First-principles data

Crystal, Case, Method, Remark, Result
interstitial O2 in an amorphous In–Ga–Zn oxide with atomic ratio In:Ga:Zn = 1:3:2, "void-adjacent site where it sits as triplet O2 in charge state 0, neither O bonded to a metal, EF at the CBM, relative to O2 gas", HSE06 (relaxed in HSE06), "a learned potential made the glass; not checked against measurements, and a related check on crystals missed; without dispersion; one site in one model", formation energy (charge 0) 1.12 eV; formation energy (charge -1) 0.43 eV; formation energy (charge -2) 0.05 eV
(0001) face of beta-Si3N4 bearing 6.0 NH2 and 6.0 NH species per square nanometre, "surface N atom (bonded to 2 Si, and to Hf of the adsorbate; 1.4 Å below the adsorbate-free surface's top heavy atom) beside the adsorbed product of the step N-H* + Hf(OMe)4 → N-Hf(OMe)3* + MeOH, adsorbed at an areal density of 0.67/nm²", PBEsol ΔSCF on r2SCAN+rVV10 geometries, "its lab check passed, but had no case like this; the product may have lower forms", "core-level N 1s binding energy (from the vacuum level of the adsorbate-free surface, calibrated to one measured line) 399.72 eV; core-level N 1s binding-energy shift (relative to the substrate's own line) -0.83 eV"